AgNCO (No. 11) / PET-MAD-S 1.6+D3(BJ) (machine-learned potential) / lowest optical phonon at the zone centre (negative if imaginary) 37.87 cm⁻¹
ordered In0.4Al0.6As0.6P0.4 (No. 160), under biaxial strain of +1% in the (0001) plane, other dimensions fixed / PBEsol / lowest optical phonon at the zone centre (negative if imaginary) 41.21 cm⁻¹
GaIn5P6 (No. 115) / PBEsol / lowest optical phonon at the zone centre (negative if imaginary) 47.91 cm⁻¹
IrKSe2 (No. 160) / PBEsol / lowest optical phonon at the zone centre (negative if imaginary) 97.86 cm⁻¹
CdAs2 (P43212) / r2SCAN / lowest optical phonon at the zone centre (negative if imaginary) 28.30 cm⁻¹
ordered Zn2Se0.5S0.5Po (No. 82) / PET-MAD-S 1.6 (machine-learned potential) / lowest optical phonon at the zone centre (negative if imaginary) 51.58 cm⁻¹
B4N2AsP (Pm) / SevenNet-0 (machine-learned potential) (remark: doubtful: it relaxed to a cell whose proportions differ from the given one's by over 8%) / lowest optical phonon at the zone centre (negative if imaginary) 195.4 cm⁻¹
ScAgCs2Cl6 (No. 225) / r2SCAN / lowest optical phonon at the zone centre (negative if imaginary) 47.31 cm⁻¹ / mean lattice thermal conductivity at 300 K 0.595 W/(m K) / mean lattice thermal conductivity at 300 K with a single isotope of each element 0.597 W/(m K)
AlCu2Ba (No. 166), +1.5% strain applied along the [0001] axis / PBEsol / lowest optical phonon at the zone centre (negative if imaginary) 54.18 cm⁻¹
TiCaF6 (No. 225) / PBEsol / lowest optical phonon at the zone centre (negative if imaginary) 21.14 cm⁻¹
Li2Nb2Se3S (P3m1), +3% uniaxial strain along [11-20], other dimensions held / r2SCAN / lowest optical phonon at the zone centre (negative if imaginary) 44.45 cm⁻¹
GaAuV (No. 189) / PBEsol (remark: not the ground state) / lowest optical phonon at the zone centre (negative if imaginary) 55.03 cm⁻¹
Ga2CuAgO4 (No. 187) / PET-OMat-S (machine-learned potential) / lowest optical phonon at the zone centre (negative if imaginary) 40.96 cm⁻¹
Bi2OS2 (No. 129) / rVV10 / lowest optical phonon at the zone centre (negative if imaginary) 23.92 cm⁻¹
Ta2Nb2GeSi (P4mm) / PBEsol / lowest optical phonon at the zone centre (negative if imaginary) 77.59 cm⁻¹
ordered ZnS0.4Se0.4Te0.2 (No. 160), under biaxial strain of +3% in the (10-10) plane, other dimensions fixed / r2SCAN / lowest optical phonon at the zone centre (negative if imaginary) 37.25 cm⁻¹